DFT results

* Ru(0001) slab with H adatoms in threefold fcc sites at full monolayer coverage, F atom (in CHF3, which has no bond to the surface; bonded to C; one of 3 alike) of reacted CF3 (turned into CHF3 (with H from the slab, with no bond to the surface)), adsorbed at an areal density of 0.99/nm²: r2SCAN+rVV10 (remark: other products may be lower) internuclear distance of the fluorine-carbon bond 1.34 Å, vertical offset Δz from the highest non-H atom of the pre-adsorption surface 3.4 Å